DFT results

According to RPBE, fcc Cu Σ27 (115)[1-10] STGB with B (solute coverage 1.0 atoms/nm²) (remark: the same calculation in r2SCAN missed its lab check; may depend on the cell's size) has a minimum segregation energy over all sites, relative to the most stable bulk Cu site (negative if bound) of -0.83 eV. According to RPBE, P diffusion along the coincidence interface of Cu(111) with β-Si3N4(0001) (matched at 9:1 surface cells, rotated by 0°, Si3N4 strained by -0.3% and -0.3%) (remark: the same calculation in r2SCAN missed its lab check; an idealized interface) has an energy of the segregated solute minus that at its most stable site in bulk Cu of -0.43 eV. According to r²SCAN, interfacial diffusion of N at the Cu(111)/α-quartz SiO2(0001) coincidence interface with O termination (4:1 supercell match, relative rotation 0°, with the strain (2.8% and 2.8%) applied to SiO2) (remark: this method missed its lab check; an idealized interface; some host atoms leave their sites in the lowest form) has an energy of the segregated solute minus that at its most stable site in bulk Cu of -0.62 eV. At the PBEsol level, Hf diffusion along the coincidence interface of Cu(111) with bcc Ta(110) (coincidence lattice with 14:10 surface cells, θ = 10.2°, ε(Ta) = 3.1%, -2.7%) (remark: the same calculation in r2SCAN missed its lab check; an idealized interface) shows an energy of the segregated solute minus that at its most stable site in bulk Cu of -0.37 eV.